When $\mathrm{Ru_{i}}$ migration in anatase (titania) (path: the lowest for long-range travel, charge +2) is calculated with r²SCAN (remark: not checked against measurements), the energy barrier to migration with the cell volume changed hydrostatically by -1.5% is 1.589 eV, the energy barrier to migration with the cell volume changed hydrostatically by +1.5% is 1.579 eV, the E$_{m}$ at -2% biaxial (001) in-plane strain is 1.619 eV, the E$_{m}$ at +2% biaxial (001) in-plane strain is 1.459 eV, the minimum hopping barrier among orientations at ε = -1% under uniaxial stress σ ∥ [100] is 1.588 eV and the minimum hopping barrier among orientations at ε = +1% under uniaxial stress σ ∥ [100] is 1.553 eV.
When the (0001) surface of IrAl3 (space group P63/mmc) (Na3As-type structure, 15.5 Å slab, with a stepped cut in a cell of 8.53 × 8.53 Å at 60°, on one of the slab's two faces, for the Ir atom 1.20 Å below the outermost atom) is calculated with r²SCAN (remark: r2SCAN probably overstates the clean faces' magnetism; may depend on the slab's thickness), the net Bader charge is -4.91 e and the d$_{min}$(Ir-Al) is 2.402 angstrom.
When the reaction HCHO* → HCO* + H* on Mo(110) precovered with 2.3 acac per nm² (1.75 nm² cell, acac: acetylacetonate) is calculated with harmonic transition-state theory on r²SCAN+rVV10//rev-vdW-DF2 (remark: the same calculation in rev-vdW-DF2 missed its lab check on clean surfaces' barriers; the layer has a lower arrangement that the search missed), the lg(k$_{fwd}$/s⁻¹) at 200 °C is 8.4, the lg(k$_{fwd}$/s⁻¹) at 300 °C is 9.2 and the lg(k$_{fwd}$/s⁻¹) at 400 °C is 9.8.
When Ruddlesden-Popper Sr5Ti4O13 with 1 Al for Ti and 1 Nb for Ti in 2 formula units (lowest arrangement found, stress-free, space group C2, the ideal Ruddlesden-Popper cell's axes a ≤ b) is calculated with r²SCAN+rVV10 (remark: not checked against measurements), the unit-cell dimension a is 3.888 angstrom, the b lattice parameter is 3.888 angstrom, the unit cell parameter c is 35.929 angstrom, the volume per f.u. is 271.59 Å³ and the ⟨B–X–B⟩ angle (B = octahedral cation, X = bridging anion) is 178.0 deg.
When an interstitial Fe atom located within the sheet of suspended monolayer InSe is calculated with rev-vdW-DF2 (remark: the same atoms are lower as another defect; not checked against measurements), the neutral defect formation energy referenced to bcc Fe is 2.24 eV.
We ran r²SCAN-D4//ωB97X-D3(BJ) on the gas-phase ion-pair formation e⁻ + WO2(NMe2)2 → WO2(NMe2)⁻ + NMe2⁺ (rearranged) + e⁻ (remark: not checked against measurements) and found that its 0 K thermochemical limit for the reaction is 8.15 eV.
When an H atom (neighbours Ga at 1.65 Å (which has 3 O), In at 1.95 Å (5 O); nearest O at 2.58 and 2.62 Å) at an O vacancy with one H 3.0 Å away (charge 0; as H on metal; the missing O was bonded to 2 In, 1 Ga and 1 Zn; the metals nearest to the vacant site are In at 1.9 Å, In at 2.0 Å, In at 2.6 Å, In at 2.9 Å and In at 3.4 Å) in amorphous In-Ga-Zn oxide (In:Ga:Zn = 2:3:1) is calculated with HSE06 on r²SCAN geometries (remark: not checked against measurements; a learned potential made the glass; the structure isn't a minimum in HSE06; this form is never the stable one in HSE06), the ¹H a$_{iso}$ is 11.9 MHz, the principal ¹H hyperfine coupling constant of least magnitude is 10.1 MHz, the intermediate-magnitude principal value of the ¹H hyperfine tensor is 10.6 MHz and the principal ¹H hyperfine coupling constant of greatest magnitude is 14.9 MHz.
We ran r²SCAN on substitutional C on an O site near the amorphous SiO$_{2}$/amorphous InGaZnO$_{4}$ interface (4.0 Å from interface 1 on the amorphous InGaZnO$_{4}$ side) (remark: one site in one model; one charge is only metastable; includes a wider rearrangement of the stack; an unsure charge correction; the same calculation in HSE06 missed its lab check) and found that its trap energy E$_{T}$ − E$_{V}$ for the +6/+5 transition, with respect to the a-InGaZnO$_{4}$ valence band is 3.00 eV.
We ran optB86b-vdW on r²SCAN geometries on a substitutional chromium impurity at the aluminum site in NiAl (nickel monoaluminide) (space group Pm$\bar{3}$m) (Δμ$_{i}$ ≤ 0 and vacancy E$_{f}$ ≥ 0 as the only bounds on the rich limits, no limits from other compounds) (remark: not checked against measurements) and found that its Cr impurity formation energy in the Ni-rich limit, referenced to bulk Cr is 0.51 eV and its Cr impurity formation energy in the Al-rich limit, referenced to bulk Cr is 1.58 eV.
We ran ωB97M-V//ωB97X-D3(BJ) on the gas-phase ligand exchange Ti(N(CH3)2)2Cl2 + Al(CH3)3 → Ti(N(CH3)2)2(CH3)Cl + Al(CH3)2Cl (remark: not checked against measurements) and found that its enthalpy of the singlet transition state for step 1 of 2 relative to the separated reactants at 298 K is -22.6 kJ mol⁻¹.
We ran r²SCAN+rVV10 with HSE06 band edges on W on Bi's site in BiSbTe3 (space group P2/m) (an ordered alloy, in the growth that favours it most, with chemical potentials relative to the elements of 0 eV for W and -0.42 eV for Bi) (remark: an unsure finite-size correction; a lower state may be missing; not checked against measurements) and found that its ΔE$_{f}$(q = -1) with the Fermi energy at the VBM is 2.82 eV.
We ran r²SCAN on the (001) face of NbP (niobium monophosphide) (space group I4$_{1}$md) (NbAs-type, 17.2 Å thick, relaxed p(1×1) cell, d(cut) = 1.91 Å, Nb termination opposite P termination, P side, Nb at 0.92 Å below the surface-most atom) (remark: r2SCAN probably overstates the clean faces' magnetism; the clean faces are a reconstruction, which may need heat to form) and found that its z − z$_{bulk}$ (z along the outward surface normal) is 0.02 angstrom, its in-plane shift Δr$_{∥}$ from the bulk lattice site is 0.00 angstrom, its net Bader charge is 1.35 e and its d$_{min}$(Nb-P) is 2.533 angstrom.
We ran HSE06 on r²SCAN geometries on an In atom (bonded to 6 O at 2.06 to 2.40 Å) in amorphous In-Zn oxide (In:Zn = 2:1) (defect-free, quenched sample 5) (remark: such values missed their lab check, which had only other elements; a learned potential made the glass; the sign means little, as η is near 1) and found that its indium-115 quadrupolar coupling C_Q is -241 MHz.
When one H2O molecule in amorphous-phase ZrSiO$_{4}$ (most stable site in a single supercell, center 2.39 Å from the nearest unperturbed host atom, shortest guest–host distance d(H–O) = 2.00 Å) is calculated with rev-vdW-DF2 on r²SCAN+rVV10 geometries (remark: not checked against measurements; a learned potential made the glass; bonds of the glass change; for the intact gas, which may also react with the glass), the incorporation energy E$_{inc}$ (free-gas reference, negative means bound) is -1.04 eV.
We ran r²SCAN on near-interface H interstitial in the o-HfO$_{2}$(100)/a-SiO$_{2}$ stack (host a-SiO$_{2}$, depth from interface 2: 2.8 Å, bonded neighbors: 1 O at q = +1, 1 Hf and 1 Si at q = -1) (remark: one site in one model; shallow levels aren't counted; its depth differs with its charge) and found that its stable charge state with the Fermi level at the VBM of orthorhombic HfO$_{2}$ is 1 e and its equilibrium defect charge state for E$_{F}$ at the orthorhombic HfO$_{2}$ CBM is -1 e.
We ran PBEsol on Ti on the Mo site at the tetragonal MoSi$_{2}$(110)‖β-Si$_{3}$N$_{4}$(0001) coincidence interface (1 solute per 0.53 nm², 3:1 surface unit cell match, twist angle 29.9°, Si$_{3}$N$_{4}$ strain 3.1% and 2.8%) (remark: not checked against measurements; an idealized interface, with no sites tried inside the Si3N4) and found that its solute segregation energy to the energetically preferred site from a substitutional site in bulk MoSi$_{2}$ (negative if bound) is -0.25 eV.